First-principles data

| Crystal | System | Functional | Remark | Binding energy of the Ru 3d5/2 photoemission line (zero at the Fermi level, calibrated using one measured line) [eV] | ΔBE(Ru 3d5/2) vs. the substrate peak [eV] |
|---|---|---|---|---|---|
| pristine ruthenium (0001) substrate | surface Ru atom (bonded to 9 Ru, and to Cl of the adsorbate; level with the adsorbate-free surface's top heavy atom; one of 2 alike) beside the adsorbed product of the step BCl3 → BCl2* + Cl*, θ = 0.99 nm⁻² | PBEsol ΔSCF on r2SCAN+rVV10 geometries | its lab check passed, but had no case like this; the product may have lower forms | 279.78 | -0.21 |